Computed values

Formula & Space group & Case & Theory & Result \\
\hline
ZnTe & P6$_4$22, hexagonal & - & r²SCAN & a-axis lattice constant 4.299 Å; unit-cell edge length c 9.714 Å \\
CoPt$_3$Ni$_4$ & P4/mmm, tetragonal & Mn substituting for Pt (site 2 of 2), dopant: Mn, 16.7% & r²SCAN & a-axis lattice constant 2.652 Å; unit-cell edge length c 14.15 Å; average distance from the dopant site to its 12 nearest neighbors 2.630 Å; change in average atomic volume -0.776 % \\
PdAl & P213 & Cd substituting for Pd, 1 in 32 & r²SCAN & a-axis lattice constant 4.877 Å; average distance from the dopant site to its 13 nearest neighbors 2.847 Å; change in average atomic volume 0.748 % \\
rhombohedral Al$_4$C$_3$ & - & Na substituting for Al (1-fold site), dopant: Na, 25% & r²SCAN & a-axis lattice constant 3.434 Å; unit-cell edge length c 27.17 Å; ⟨d$_{NN}$⟩ at the dopant site 2.464 Å; change in average atomic volume 15.34 % \\
FeW$_3$ & Fm-3m, cubic & Ru substituting for W (next to 8 W), substitution level 1/24 & r²SCAN & a-axis lattice constant 6.203 Å; average distance from the dopant site to its 8 nearest neighbors 2.683 Å; change in average atomic volume -0.637 % \\
BiSbSe$_2$Te & P-1, triclinic & - & r²SCAN+D3(BJ) & a-axis lattice constant 4.168 Å; b lattice parameter 7.247 Å; unit-cell edge length c 10.27 Å \\
CoCu$_3$Al$_5$ & C2, monoclinic & - & PBEsol & a-axis lattice constant 5.628 Å; b lattice parameter 5.632 Å; unit-cell edge length c 8.969 Å \\
HfSn$_2$S$_6$ & - & 2D form & r²SCAN & a-axis lattice constant 6.369 Å; geometric thickness (center to center of the outermost atoms) 2.906 Å \\
TiNbAl$_2$ & P4/mmm, tetragonal & - & r²SCAN & a-axis lattice constant 3.990 Å; unit-cell edge length c 4.089 Å \\
HfPd$_2$Cu & P4/mmm, tetragonal & - & r²SCAN & a-axis lattice constant 3.347 Å; unit-cell edge length c 5.584 Å \\
Ti$_2$Ru$_3$BiSb & Cm, monoclinic & - & HSE06 & a-axis lattice constant 7.637 Å; b lattice parameter 4.407 Å; unit-cell edge length c 7.504 Å; density 10.20 g/cm3; nearest-neighbor distance averaged over all atoms 2.618 Å; Sb–neighbour distance averaged over the 11 closest atoms 2.885 Å \\
Ge$_2$Si$_5$C & P3m1, trigonal & In substituting for Si (site 3 of 5), substitution level 1/20 & PBEsol & a-axis lattice constant 3.712 Å; unit-cell edge length c 12.48 Å; average distance from the dopant site to its 4 nearest neighbors 2.520 Å; change in average atomic volume 1.371 % \\
TiMo$_3$ & Fm-3m, cubic & - & r²SCAN & a-axis lattice constant 6.290 Å; density 8.959 g/cm3; nearest-neighbor distance averaged over all atoms 2.724 Å; shortest interatomic distance 2.724 Å \\
HfPd$_9$Sn$_2$ & P4/mmm, tetragonal & Al substituting for Sn, substitution level 1/4 & r²SCAN & a-axis lattice constant 3.980 Å; unit-cell edge length c 11.89 Å; average distance from the dopant site to its 12 nearest neighbors 2.784 Å; change in average atomic volume -1.533 % \\
Ni$_2$Ag$_2$In$_5$Bi & P3m1, trigonal & Ga substituting for In (6-fold site), substitution level 1/15 & r²SCAN & a-axis lattice constant 4.501 Å; unit-cell edge length c 11.93 Å; average distance from the dopant site to its 6 nearest neighbors 2.615 Å; change in average atomic volume -1.050 % \\
HfZrCN & P4mm, tetragonal & Nb substituting for Zr (next to 2 C and 4 N), substitution level 1/12 & r²SCAN & a-axis lattice constant 3.259 Å; unit-cell edge length c 13.83 Å; average distance from the dopant site to its 6 nearest neighbors 2.295 Å; change in average atomic volume -0.548 % \\